Computed values

With RPBE on r2SCAN geometries, we obtain for In migration by the vacancy mechanism in Mo3Si in Pm-3n (on Mo's site, paired with a vacancy of Mo, rich limits set by the pure elements or spontaneous vacancies, ignoring other compounds) (remark: the same calculation in r2SCAN missed its lab check; an upper bound; diffusion in real samples may be far faster) a Q with thermal equilibrium vacancies (Mo-rich limit) of 3.67 eV and a Q with thermal equilibrium vacancies (Si-rich limit) of 3.26 eV.

Calculations on the entrance-channel complex of the gas-phase InCl3 + SiH2I2 → InCl2I + SiH2ClI exchange reaction (multiplicity = 1) with ωB97X-D3(BJ) yield a length of the In–Cl bond that is cleaved in the reaction of 2.33 angstrom, a MBO of the In–Cl bond that breaks in the reaction of 0.93, a length of the Si–I bond that is cleaved in the reaction of 2.47 angstrom, a MBO of the Si–I bond that breaks in the reaction of 0.99, a r(In–I) for the bond made in the reaction of 2.87 angstrom and a Mayer bond order (MBO) of the In–I bond created during the reaction of 0.42.

Calculations on Al on Ga's site next to Li on Ga's site in beta-Ga2O3 in C2/m (charge -1, spin 1/2, on the Ga site with 4 O at a mean 1.84 Å and the Ga site with 6 O at a mean 2.00 Å, about C1 symmetry, nucleus: Ga with 6 O at 1.92 to 2.09 Å, 2.01 Å from the atom with the most spin) with PBEsol on HSE06 geometries (remark: the isotropic part lacks core polarization) yield a gallium-69 contact hyperfine constant of -67.5 MHz and a Ga-69 dipolar hyperfine constant A_dip (A∥ = A_iso + 2A_dip) of -0.74 MHz.

With DFT-r2SCAN, we obtain for a Zn atom (bonded to 4 O; 3.76 Å from the defect) at interstitial H (charge -1; as H on metal; nearest metals Zn at 1.9 Å, In at 2.0 Å, Zn at 2.1 Å, Zn at 2.8 Å and In at 3.3 Å) in a-In-Zn-O (cation ratio In:Zn = 2:1) (remark: not checked against measurements; a learned potential made the glass; usually not the lowest form at this charge; without the cell's charged background, about 0.2 eV higher per unit of positive charge; with the core hole its sign may differ) an initial-state Zn 1s core-level shift (CLS) from the mean Zn binding energy in the defect-free film of 0.17 eV and a Zn 1s binding energy shift in the initial-state approximation, relative to the same atom without the defect of 0.02 eV.

Calculations on Ir on Be's site in wurtzite BeO in P63mc (with the pure elements as reservoirs) with DFT-HSE06 (remark: an unsure finite-size correction; a hybrid suits this metal reservoir poorly; not checked against measurements) yield an E_form at the VBM (q = -5) of 46.97 eV.

With DFT-r2SCAN, we obtain for dissolved Hf in NbAl3 in I4/mmm (rich limits set by the pure elements or spontaneous vacancies, ignoring other compounds) (remark: this method missed its lab check; this route is in doubt) an activation energy for Al-vacancy-mediated diffusion at equilibrium under Nb-rich conditions, referenced to the most stable site of 2.97 eV and an equilibrium activation energy for diffusion by the Al vacancy mechanism, relative to its most stable site (Al-rich limit) of 6.01 eV.

Calculations on the gas-phase dissociative ionization e⁻ + Te(tBu)Cl → TeCl⁺ + tBu + 2 e⁻ with B2GP-PLYP-D3(BJ)//ωB97X-D3(BJ) (remark: not checked against measurements) yield a thermodynamic threshold (T = 0 K) of 10.91 eV.

With r2SCAN on HSE06 geometries, we obtain for a Hg-on-Si substitution in α-quartz SiO2 (charge -1, spin 1/2, about C2 symmetry, nucleus: O with 1 Si at 1.58 Å and 1 Hg at 2.20 Å, 2.2 Å from the atom with the most spin, mean of 2 alike) a site spin magnetisation (Voronoi-cell integration) of 0.225 electrons.

Calculations on gaseous SnH2(OH)2 (name: dihydridodihydroxotin) with binary-encounter-Bethe (BEB) theory on G0W0 levels//ωB97X-D3(BJ) (remark: not checked against measurements) yield a ⟨σ_ion v⟩ for Maxwellian electrons at kT_e = 2 eV of 1.3e-16 m³/s, a ⟨σ_ion v⟩ for Maxwellian electrons at kT_e = 3 eV of 1.3e-15 m³/s, a ⟨σ_ion v⟩ for Maxwellian electrons at kT_e = 5 eV of 9.7e-15 m³/s and a ⟨σ_ion v⟩ for Maxwellian electrons at kT_e = 10 eV of 5.5e-14 m³/s.

With DFT-HSE06, we obtain for Pd on Al's site in GaAlSb2 in P-4m2 (an ordered alloy) (remark: this charge state isn't settled) a minimum Pd–Sb interatomic distance in charge state +1 of 2.56 angstrom and a displacement of Pd from the lattice site in charge state +1 of 0.18 angstrom.

Calculations on perovskite BaTiO3 with 4 K for Ba and 4 Ta for Ti in 8 formula units (one quasi-random cell, stress-free, space group Cc, pseudocubic axes a ≤ b ≤ c, single domain at 0 K and fixed strain) with DFT-PBEsol (remark: the same calculation in r2SCAN+rVV10 missed its lab check; the cell is polar, so this may be a frozen ferroelectric's response) yield an average static permittivity ⟨εs⟩ of 89.5, a static dielectric constant along a of 125, an εb(0) of 71.5 and a static dielectric constant along c of 71.5.

Calculations on Fe_Ga defect near the interface between amorphous Al2O3 and the amorphous InGa3Zn2O8 beneath it (within a-InGa3Zn2O8, 0.4 Å beyond interface 1, first shell of 4 O) with DFT-HSE06 (remark: one site in one model) yield a net spin moment of the cell at charge +3 of 2 μ_B, a shortest bond distance from the Fe atom, to a neighbouring O, charge state +3 of 1.576 angstrom, a net atomic charge on the Fe atom from IAO population analysis, charge state +3 of 1.64 e and a largest atomic Hirshfeld spin population, on Fe, charge state +3 of 1.38 μ_B.

Calculations on gaseous RuH (name: ruthenium monohydride) with binary-encounter-Bethe (BEB) theory on G0W0 levels//ωB97X-D3(BJ) (remark: not checked against measurements) yield a peak value of the total electron ionisation cross-section Q_ion of 8.12 Å² and an electron ionization (EI) cross-section peak energy of 64 eV.

With r2SCAN with a full core hole, we obtain for a hydroxyl's O at interstitial H (charge +1) in amorphous In-Ga-Zn oxide (In:Ga:Zn = 1:1:2) (remark: such values missed their lab check; a learned potential made the glass; some sites include a lasting rearrangement of the glass) a center of gravity of the O K-edge absorption between 528 and 548 eV, averaged over the 9 sites with 1 In and 2 Zn nearest neighbors (1 eV broadening, calibrated against the experimental ZnO peak) of 539.41 eV, an O K-edge XAS centroid (528–548 eV, 1 eV broadening, calibrated to the measured ZnO peak, averaged over the 3 O sites bonded to 3 Zn) of 539.54 eV, a shift in the O K-edge absorption threshold from that of the same atom with no defect, average of 34 sites of 1.88 eV, a change in onset energy of an atom's O K-edge absorption on introducing the defect, lowest of 34 sites of 1.15 eV, a highest value over 34 sites of the oxygen K-edge X-ray absorption onset shift, referenced to the same atom without the defect of 2.42 eV and a site-to-site variation in the shift of the oxygen K-edge onset (1σ, 34 sites) of 0.30 eV.

With DFT-HSE06, we obtain for interstitial nitrogen near the Si(001)/SiO2 interface (model 2) (1.3 Å into Si from interface 1, 3 Si bonds at q = +1, 3 Si bonds at q = -1) (remark: one site in one model; a metastable level; includes a wider rearrangement of the stack; the defect moves or rebonds away from this site; this method missed its lab check; includes rebonding) a vertical transition level relative to the Si valence band maximum, q = 0 → +1 of 0.07 eV, an E(q = +1, geometry of q = 0) − E(q = +1, relaxed geometry) of 0.78 eV and a 1D configuration coordinate offset ΔQ, charge states +1/0 of 17.8 amu^½ Å.

With optB86b-vdW on r2SCAN geometries, we obtain for Li diffusion by exchange with a vacancy in HfC in Fm-3m (substituting for Hf, as a complex with a vacant Hf site) (remark: not checked against measurements) a binding energy of the solute–vacancy pair (positive values mean binding) of 2.48 eV.